{"formula": "reaction MoCp(CO)2(NO)(g) + 3 HCOOH(g) → Mo(s) + HCN(g) + 9 CO(g) + 5 H2(g)", "xc": "r2SCAN+rVV10//rev-vdW-DF2", "remark": "this method missed its lab check, putting depositions too far uphill", "electronic energy of reaction [eV]": 11.02, "thermodynamic driving force as ΔG of reaction at 200 °C, each gas at 1 bar [eV]": 2.02, "thermodynamic driving force as ΔG of reaction at 300 °C, each gas at 1 bar [eV]": 0.47, "thermodynamic driving force as ΔG of reaction at 400 °C, each gas at 1 bar [eV]": -1.09}
{"formula": "reaction 3/2 MoSi2(s) + Mo(N(CH3)2)4(g) → Si3N4(s) + 5/2 MoC(s) + H2(g) + 11/2 CH4(g)", "xc": "rev-vdW-DF2", "remark": "this method missed its lab check, putting depositions too far uphill", "electronic energy of reaction [eV]": -10.64, "thermodynamic driving force as ΔG of reaction at 200 °C, each gas at 1 bar [eV]": -14.17, "thermodynamic driving force as ΔG of reaction at 300 °C, each gas at 1 bar [eV]": -14.76, "thermodynamic driving force as ΔG of reaction at 400 °C, each gas at 1 bar [eV]": -15.35}
{"formula": "the reaction Ru(CH2CHCHCH2)(PhEt)(g) + 8/7 chd(g) → Ru(s) + PhEt(g) + 38/21 C6H6(g) + 15/7 H2(g)", "case": "PhEt: ethylbenzene, chd: 1,3-cyclohexadiene", "xc": "r2SCAN+rVV10//rev-vdW-DF2", "remark": "this method missed its lab check, putting depositions too far uphill", "electronic energy of reaction [eV]": -1.33, "thermodynamic driving force as ΔG of reaction at 200 °C, each gas at 1 bar [eV]": -3.47, "thermodynamic driving force as ΔG of reaction at 300 °C, each gas at 1 bar [eV]": -3.83, "thermodynamic driving force as ΔG of reaction at 400 °C, each gas at 1 bar [eV]": -4.20}
{"formula": "reaction RhCl(PF3)2(g) + 1/2 H2O2(g) → Rh(s) + 2 PF3(g) + 1/2 O2(g) + HCl(g)", "xc": "RPBE//rev-vdW-DF2", "remark": "this method missed its lab check, putting depositions too far uphill", "electronic energy of reaction [eV]": 0.70, "thermodynamic driving force as ΔG of reaction at 200 °C, each gas at 1 bar [eV]": -0.84, "thermodynamic driving force as ΔG of reaction at 300 °C, each gas at 1 bar [eV]": -1.12, "thermodynamic driving force as ΔG of reaction at 400 °C, each gas at 1 bar [eV]": -1.39}
{"formula": "reaction Ni(PF3)4(g) + 1/2 [AlI3]2(g) + 3/2 H2(g) → NiAl(s) + 4 PF3(g) + 3 HI(g)", "xc": "RPBE//rev-vdW-DF2", "remark": "this method missed its lab check, putting depositions too far uphill", "electronic energy of reaction [eV]": 3.18, "thermodynamic driving force as ΔG of reaction at 200 °C, each gas at 1 bar [eV]": -0.15, "thermodynamic driving force as ΔG of reaction at 300 °C, each gas at 1 bar [eV]": -0.77, "thermodynamic driving force as ΔG of reaction at 400 °C, each gas at 1 bar [eV]": -1.37}
{"formula": "reaction 3 Ir(CH2CHCH2)3(g) + 5 SiH4(g) → Ir3Si5(s) + 9 CH3CHCH2(g) + 11/2 H2(g)", "xc": "RPBE//rev-vdW-DF2", "remark": "this method missed its lab check, putting depositions too far uphill", "electronic energy of reaction [eV]": -12.75, "thermodynamic driving force as ΔG of reaction at 200 °C, each gas at 1 bar [eV]": -17.31, "thermodynamic driving force as ΔG of reaction at 300 °C, each gas at 1 bar [eV]": -18.32, "thermodynamic driving force as ΔG of reaction at 400 °C, each gas at 1 bar [eV]": -19.33}
{"formula": "reaction Ta(CH3O)5(g) + 2 SiHCl3(g) → TaSi2(s) + 5 CO(g) + 11/2 H2(g) + 6 HCl(g)", "xc": "r2SCAN+rVV10//rev-vdW-DF2", "remark": "this method missed its lab check, putting depositions too far uphill", "electronic energy of reaction [eV]": 16.21, "thermodynamic driving force as ΔG of reaction at 200 °C, each gas at 1 bar [eV]": 5.88, "thermodynamic driving force as ΔG of reaction at 300 °C, each gas at 1 bar [eV]": 4.12, "thermodynamic driving force as ΔG of reaction at 400 °C, each gas at 1 bar [eV]": 2.35}
{"formula": "the reaction TiCl4(g) + SiCl4(g) + 4 H2(g) → TiSi(s) + 8 HCl(g)", "xc": "rev-vdW-DF2", "remark": "this method missed its lab check, putting depositions too far uphill", "electronic energy of reaction [eV]": 6.20, "thermodynamic driving force as ΔG of reaction at 200 °C, each gas at 1 bar [eV]": 4.74, "thermodynamic driving force as ΔG of reaction at 300 °C, each gas at 1 bar [eV]": 4.43, "thermodynamic driving force as ΔG of reaction at 400 °C, each gas at 1 bar [eV]": 4.13}
{"formula": "IrF₆(g) + 3 CH₃CH(CH₃)OH(g) → Ir(s) + 3 CH₃C(CH₂)OH(g) + 6 HF(g)", "xc": "r2SCAN+rVV10//rev-vdW-DF2", "remark": "this method missed its lab check, putting depositions too far uphill", "electronic energy of reaction [eV]": -1.85, "thermodynamic driving force as ΔG of reaction at 200 °C, each gas at 1 bar [eV]": -5.65, "thermodynamic driving force as ΔG of reaction at 300 °C, each gas at 1 bar [eV]": -6.38, "thermodynamic driving force as ΔG of reaction at 400 °C, each gas at 1 bar [eV]": -7.11}
{"formula": "reaction Pt(PF3)4(g) + SiH3N(CH3)2(g) → PtSi(s) + HN(CH3)2(g) + 4 PF3(g) + H2(g)", "xc": "optB88-vdW//rev-vdW-DF2", "remark": "this method missed its lab check, putting depositions too far uphill", "electronic energy of reaction [eV]": 0.56, "thermodynamic driving force as ΔG of reaction at 200 °C, each gas at 1 bar [eV]": -2.46, "thermodynamic driving force as ΔG of reaction at 300 °C, each gas at 1 bar [eV]": -3.04, "thermodynamic driving force as ΔG of reaction at 400 °C, each gas at 1 bar [eV]": -3.61}
{"formula": "reaction [RuCl2(CO)3]2(g) + 13 SiH2Cl2(g) → Ru2Si3(s) + 10 SiHCl3(g) + 6 CO(g) + 8 H2(g)", "xc": "RPBE//rev-vdW-DF2", "remark": "this method missed its lab check, putting depositions too far uphill", "electronic energy of reaction [eV]": -0.60, "thermodynamic driving force as ΔG of reaction at 200 °C, each gas at 1 bar [eV]": -6.84, "thermodynamic driving force as ΔG of reaction at 300 °C, each gas at 1 bar [eV]": -7.99, "thermodynamic driving force as ΔG of reaction at 400 °C, each gas at 1 bar [eV]": -9.15}
{"formula": "reaction 2 Co(acac)2(g) + 9 Al(N(CH3)2)3(g) → Co2Al9(s) + 4 CH3CHCH2(g) + 19 CH3NCH2(g) + 4 C2H4(g) + 8 HCN(g) + 8 CO(g) + 47/2 H2(g)", "case": "acac: acetylacetonate", "xc": "r2SCAN+rVV10//rev-vdW-DF2", "remark": "this method missed its lab check, putting depositions too far uphill", "electronic energy of reaction [eV]": 63.35, "thermodynamic driving force as ΔG of reaction at 200 °C, each gas at 1 bar [eV]": 15.98, "thermodynamic driving force as ΔG of reaction at 300 °C, each gas at 1 bar [eV]": 7.76, "thermodynamic driving force as ΔG of reaction at 400 °C, each gas at 1 bar [eV]": -0.48}
{"formula": "reaction Al(CH3CH(CH2)CH3)3(g) + Ir(acac)(CO)2(g) → IrAl(s) + CH3C(O)CHCCH2(g) + 2 CH3C(CH2)CH3(g) + CH3CCH(g) + 3 CO(g) + 4 H2(g)", "case": "acac: acetylacetonate", "xc": "r2SCAN+rVV10//rev-vdW-DF2", "remark": "this method missed its lab check, putting depositions too far uphill", "electronic energy of reaction [eV]": 8.23, "thermodynamic driving force as ΔG of reaction at 200 °C, each gas at 1 bar [eV]": 0.68, "thermodynamic driving force as ΔG of reaction at 300 °C, each gas at 1 bar [eV]": -0.63, "thermodynamic driving force as ΔG of reaction at 400 °C, each gas at 1 bar [eV]": -1.95}
{"formula": "reaction Ti(N(CH3)2)3Cp(g) + 15/4 [AlH(CH3)2]2(g) → TiAl(s) + 13/2 Al(CH3)3(g) + 3 HCN(g) + 7/2 CH4(g)", "xc": "RPBE//rev-vdW-DF2", "remark": "this method missed its lab check, putting depositions too far uphill", "electronic energy of reaction [eV]": 2.14, "thermodynamic driving force as ΔG of reaction at 200 °C, each gas at 1 bar [eV]": -4.84, "thermodynamic driving force as ΔG of reaction at 300 °C, each gas at 1 bar [eV]": -6.22, "thermodynamic driving force as ΔG of reaction at 400 °C, each gas at 1 bar [eV]": -7.59}
{"formula": "reaction of gaseous Co(CO)₄ with 2 SiH₃N(CH₃)₂(g) to give solid CoSi₂, 2 CH₃NCH₂(g), 4 CO(g) and 4 H₂(g)", "xc": "optB88-vdW//rev-vdW-DF2", "remark": "this method missed its lab check, putting depositions too far uphill", "electronic energy of reaction [eV]": 3.78, "thermodynamic driving force as ΔG of reaction at 200 °C, each gas at 1 bar [eV]": -1.01, "thermodynamic driving force as ΔG of reaction at 300 °C, each gas at 1 bar [eV]": -1.87, "thermodynamic driving force as ΔG of reaction at 400 °C, each gas at 1 bar [eV]": -2.73}
{"formula": "reaction MoF₅(gas) + 13/2 SiH₂I₂(gas) ⟶ MoSi₂(solid) + 5/4 SiF₄(gas) + 13/4 SiI₄(gas) + 13/2 H₂(gas)", "xc": "optB88-vdW//rev-vdW-DF2", "remark": "this method missed its lab check, putting depositions too far uphill", "electronic energy of reaction [eV]": -7.06, "thermodynamic driving force as ΔG of reaction at 200 °C, each gas at 1 bar [eV]": -8.04, "thermodynamic driving force as ΔG of reaction at 300 °C, each gas at 1 bar [eV]": -8.21, "thermodynamic driving force as ΔG of reaction at 400 °C, each gas at 1 bar [eV]": -8.39}
{"formula": "the reaction Ni(tmeda)Cl2(g) + 2 Al(C2H5)3(g) → Ni(s) + 2 Al(C2H5)2Cl(g) + tmeda(g) + C2H4(g) + C2H6(g)", "case": "tmeda: tetramethylethylenediamine", "xc": "r2SCAN+rVV10//rev-vdW-DF2", "remark": "this method missed its lab check, putting depositions too far uphill", "electronic energy of reaction [eV]": -0.91, "thermodynamic driving force as ΔG of reaction at 200 °C, each gas at 1 bar [eV]": -2.56, "thermodynamic driving force as ΔG of reaction at 300 °C, each gas at 1 bar [eV]": -2.88, "thermodynamic driving force as ΔG of reaction at 400 °C, each gas at 1 bar [eV]": -3.18}
{"formula": "reaction CoCl2(g) + H2O(g) → Co(s) + 1/2 O2(g) + 2 HCl(g)", "xc": "rev-vdW-DF2", "remark": "this method missed its lab check, putting depositions too far uphill", "electronic energy of reaction [eV]": 0.93, "thermodynamic driving force as ΔG of reaction at 200 °C, each gas at 1 bar [eV]": 0.66, "thermodynamic driving force as ΔG of reaction at 300 °C, each gas at 1 bar [eV]": 0.64, "thermodynamic driving force as ΔG of reaction at 400 °C, each gas at 1 bar [eV]": 0.61}
{"formula": "growth of solid Ir₄Si₅ from vapor-phase reactants (4 IrCl(CO)₃ + 14 SiH₃Cl → Ir₄Si₅ + 9 SiCl₂↑ + 12 CO↑ + 21 H₂↑)", "xc": "optB88-vdW//rev-vdW-DF2", "remark": "this method missed its lab check, putting depositions too far uphill", "electronic energy of reaction [eV]": 10.44, "thermodynamic driving force as ΔG of reaction at 200 °C, each gas at 1 bar [eV]": -5.49, "thermodynamic driving force as ΔG of reaction at 300 °C, each gas at 1 bar [eV]": -8.44, "thermodynamic driving force as ΔG of reaction at 400 °C, each gas at 1 bar [eV]": -11.40}
{"formula": "the reaction Ni(dmap)2(g) + 3 SiH2Cl2(g) → NiSi2(s) + CH3N(CH3)CH2C(CH3)O(g) + CH3NCH2(g) + SiCl2(g) + 3/2 C2H2(g) + 5/2 H2(g) + 4 HCl(g) + H2O(g)", "case": "dmap: 1-dimethylamino-2-propoxide", "xc": "RPBE//rev-vdW-DF2", "remark": "this method missed its lab check, putting depositions too far uphill", "electronic energy of reaction [eV]": 7.15, "thermodynamic driving force as ΔG of reaction at 200 °C, each gas at 1 bar [eV]": 0.45, "thermodynamic driving force as ΔG of reaction at 300 °C, each gas at 1 bar [eV]": -0.76, "thermodynamic driving force as ΔG of reaction at 400 °C, each gas at 1 bar [eV]": -1.99}
{"formula": "the reaction Mo3Si(s) + MoO2Br2(g) → MoBr2(s) + SiO2(s) + 3 Mo(s)", "xc": "RPBE//rev-vdW-DF2", "remark": "this method missed its lab check, putting depositions too far uphill", "electronic energy of reaction [eV]": -2.05, "thermodynamic driving force as ΔG of reaction at 200 °C, each gas at 1 bar [eV]": -0.83, "thermodynamic driving force as ΔG of reaction at 300 °C, each gas at 1 bar [eV]": -0.59, "thermodynamic driving force as ΔG of reaction at 400 °C, each gas at 1 bar [eV]": -0.36}
{"formula": "reaction 3 MoCl4(g) + 7/2 SiH2I2(g) → Mo3Si(s) + 5/2 SiCl2(g) + 7 HCl(g) + 7 I(g)", "xc": "rev-vdW-DF2", "remark": "this method missed its lab check, putting depositions too far uphill", "electronic energy of reaction [eV]": 12.02, "thermodynamic driving force as ΔG of reaction at 200 °C, each gas at 1 bar [eV]": 6.69, "thermodynamic driving force as ΔG of reaction at 300 °C, each gas at 1 bar [eV]": 5.61, "thermodynamic driving force as ΔG of reaction at 400 °C, each gas at 1 bar [eV]": 4.53}
{"formula": "the reaction 4 RuSi(s) + Ru(Me-amd)2(CO)2(g) → Si3N4(s) + SiO2(s) + 5 Ru(s) + 11/2 C(s) + 9/2 CH4(g)", "case": "Me-amd: N,N'-dimethylacetamidinate", "xc": "r2SCAN+rVV10//rev-vdW-DF2", "remark": "this method missed its lab check, putting depositions too far uphill", "electronic energy of reaction [eV]": -12.80, "thermodynamic driving force as ΔG of reaction at 200 °C, each gas at 1 bar [eV]": -14.10, "thermodynamic driving force as ΔG of reaction at 300 °C, each gas at 1 bar [eV]": -14.30, "thermodynamic driving force as ΔG of reaction at 400 °C, each gas at 1 bar [eV]": -14.48}
{"formula": "the reaction Sc(acac)3(g) + 3 [AlI3]2(g) + 6 H2(g) → Al3Sc(s) + 3 Al(acac)I2(g) + 12 HI(g)", "case": "acac: acetylacetonate", "xc": "rev-vdW-DF2", "remark": "this method missed its lab check, putting depositions too far uphill", "electronic energy of reaction [eV]": 11.56, "thermodynamic driving force as ΔG of reaction at 200 °C, each gas at 1 bar [eV]": 7.58, "thermodynamic driving force as ΔG of reaction at 300 °C, each gas at 1 bar [eV]": 6.84, "thermodynamic driving force as ΔG of reaction at 400 °C, each gas at 1 bar [eV]": 6.12}